* Y<sub>2</sub>Ni<sub>2</sub>Au (P4/mbm): r²SCAN bare conduction-electron plasma energy E<sub>p</sub> 4.19 eV, minimum unscreened ħω_p over polarizations 4.02 eV, lowest plasmon energy 11.17 eV, quasi-static Q<sub>LSPR</sub> (−ε<sub>1</sub>/ε<sub>2</sub>) at 633 nm 0.27, fraction of incident sunlight absorbed by an opaque specimen 38 %, T<sub>vis</sub> of a 10 nm film 25 %
* ordered Sr<sub>0.5</sub>Ca<sub>2.5</sub>Cd<sub>2</sub> (P4/mmm): r²SCAN 4d-projected local density of states at the Fermi level per eV per strontium atom 1.10, 3d-projected local density of states at the Fermi level per eV per calcium atom 0.63, 4d-projected local density of states at the Fermi level per eV per cadmium atom 0.006
* SrMg<sub>2</sub>Au<sub>4</sub>Zn (R-3m): r²SCAN atomic volume 20.6 Å³/atom
* LiCaNb2O6F (I-4m2): r²SCAN closest Nb–O contact distance 1.77 Å, closest Li–O contact distance 2.11 Å, closest Nb–F contact distance 2.31 Å, closest Ca–O contact distance 2.59 Å
* NaMnPdO<sub>4</sub> (Imma): r2SCAN+U average volume of sodium atoms by Bader partitioning 8.5 Å³, average volume of manganese atoms by Bader partitioning 8.4 Å³, average volume of palladium atoms by Bader partitioning 11.6 Å³, average volume of oxygen atoms by Bader partitioning 13.7 Å³
* B2AsP (P-4m2): r²SCAN bulk modulus B<sub>0</sub> 155 GPa
* BaNi<sub>6</sub>As<sub>2</sub> (P4/mmm): r²SCAN second-order elastic constant C<sub>11</sub> 190 GPa, second-order elastic constant C<sub>12</sub> -3.9 GPa, second-order elastic constant C<sub>13</sub> 82.8 GPa, second-order elastic constant C<sub>33</sub> 116 GPa, second-order elastic constant C<sub>44</sub> 51.2 GPa, second-order elastic constant C<sub>66</sub> 0.4 GPa
* LaIn2Al (P4/mmm): r²SCAN plasma frequency 5.84 eV, root-mean-square Fermi velocity 7.92 ×10⁵ m/s, resistivity–mean free path product (ρλ) 12.4 ×10⁻¹⁶ Ω m², ω<sub>p</sub>,min 5.47 eV, largest principal plasma frequency 6.02 eV, best-axis ρλ 11.7 ×10⁻¹⁶ Ω m²